Calculated properties

PET-MAD-S 1.6 (machine-learned potential) run on CaPbAl4S8 (P422) (remark: without LO-TO splitting) finished: highest zone-center phonon = 524 cm-1
PET-OMat-S (machine-learned potential) run on AuSrH3 (Pm-3m) (remark: without LO-TO splitting) finished: highest zone-center phonon = 916 cm-1
r2SCAN run on TiSnSe4, sheet finished: work function = 5.92 eV
PBE run on BiMnO₃ (#160) finished: formation energy = -1.42 eV/atom
r2SCAN run on TiSi₆C₇ (#160), +1.5% biaxial strain in the (0001) plane, other dimensions held finished: calculated smallest direct gap = 1.720 eV
PBEsol run on SrCaF₄ (#129) (remark: without LO-TO splitting) finished: highest zone-center phonon = 406 cm-1
MACE-MPA-0+D3(BJ) (machine-learned potential) run on Zn₃HgSe₄ (#6), -1.5% biaxial strain in the (010) plane finished: energy relative to the unstrained cell = 3.279 meV/atom, mean in-plane stress, positive in tension = -1.417 GPa
r2SCAN run on InSe (#140), -2% uniaxial strain along [001] finished: mean transverse strain = 0.567 %